{"formula": "monoclinic ZrO2", "sg": "P21/c", "case": "S_{O} defect, charge -1, spin 1/2, on the O site with 3 Zr at a mean 2.09 Å, about C1 symmetry, nucleus: O with 4 Zr at 2.14 to 2.23 Å, 2.17 Å from the atom with the most spin", "xc": "HSE", "isotropic ¹⁷O HFCC [MHz]": 1.86, "¹⁷O anisotropic hfi parameter (A∥ − a)/2 [MHz]": -2.52, "quadrupolar coupling constant χ of oxygen-17 [MHz]": -0.88, "ηQ": 0.57, "net unpaired spin inside the atomic Voronoi polyhedron [electrons]": 0.035, "atomic p spin population ρp (PAW sphere) [electrons]": 0.001}
{"formula": "monoclinic HfO2", "sg": "P21/c", "case": "nearest-neighbor Ba_{Hf}–Sn_{Hf} pair, charge -1, spin 1/2, about C1 symmetry, nucleus: O with 1 Sn at 1.99 Å, 1 O at 2.04 Å, 2 Hf at 2.08 to 2.85 Å and 1 Ba at 2.48 Å, 2.04 Å from the atom with the most spin", "xc": "HSE", "isotropic ¹⁷O HFCC [MHz]": -72.0, "¹⁷O anisotropic hfi parameter (A∥ − a)/2 [MHz]": -71.6, "quadrupolar coupling constant χ of oxygen-17 [MHz]": 5.92, "ηQ": 0.56, "net unpaired spin inside the atomic Voronoi polyhedron [electrons]": 0.424, "Ns↑ − Ns↓ in the atom's PAW sphere [electrons]": 0.012}
{"formula": "alpha-Al2O3", "case": "nearest-neighbor Hf_{Al}–N_{O} pair, charge -1, spin 1/2, about C1 symmetry, nucleus: O with 4 Al at 1.85 to 1.98 Å, 3.36 Å from the atom with the most spin", "xc": "r2SCAN on HSE06 geometries", "remark": "in a test radical the isotropic part was over 25% off the all-electron value", "isotropic ¹⁷O HFCC [MHz]": -17.3, "¹⁷O anisotropic hfi parameter (A∥ − a)/2 [MHz]": -1.59}
{"formula": "ZrHfO4", "sg": "Pc", "case": "nearest-neighbor N_{O}–Y_{Zr} pair, polar orthorhombic phase, Hf and Zr in alternate (001) planes, charge +1, spin 1/2, on the O site with 2 Hf and 1 Zr at a mean 2.11 Å, about C1 symmetry, nucleus: O with 2 Zr at 2.04 to 2.12 Å and 1 Hf at 2.20 Å, 2.61 Å from the atom with the most spin", "xc": "r2SCAN on HSE06 geometries", "remark": "in a test radical the isotropic part was over 25% off the all-electron value", "isotropic ¹⁷O HFCC [MHz]": -8.07, "¹⁷O anisotropic hfi parameter (A∥ − a)/2 [MHz]": -5.57}
{"formula": "β-Ga2O3", "sg": "C2/m", "case": "Au on Ga's site, charge -1, spin 1/2, on the Ga site with 6 O at a mean 2.00 Å, about C1 symmetry, nucleus: O with 3 Ga at 1.85 to 2.08 Å and 1 Au at 2.17 Å, 2.17 Å from the atom with the most spin", "xc": "HSE", "isotropic ¹⁷O HFCC [MHz]": -62.8, "¹⁷O anisotropic hfi parameter (A∥ − a)/2 [MHz]": -17.8, "quadrupolar coupling constant χ of oxygen-17 [MHz]": -1.94, "ηQ": 0.51, "net unpaired spin inside the atomic Voronoi polyhedron [electrons]": 0.104, "Ns↑ − Ns↓ in the atom's PAW sphere [electrons]": 0.008}